DFT results

According to GGA-PBE, Al_Ge in CaGaGe (No. 194) (on 1 of 12 sublattice sites) (remark: doubtful: it includes the strain energy of another functional's geometry) has a substitution energy E_sub of 0.39 eV.
At the HSE06@PBE level, the (10-10) AlIn2Ga3As6 surface (No. 157) (6.1-Å-thick slab) shows an E_vac − E_CBM of 4.16 eV.